Computed values

At the SevenNet-0 (machine-learned potential) level, Ga incorporated on the Sn sublattice (Ga_Sn) in Ca2SnO4 in Imma (1 of 4 replaced) shows a substitution energy of 1.38 eV. At the DFT (PBEsol) level, the (100) VAu3 surface in P4/nmm (slab thickness = 4.7 Å) shows a density of states within about 0.2 eV of the Fermi level of 0.338 states/eV per atom.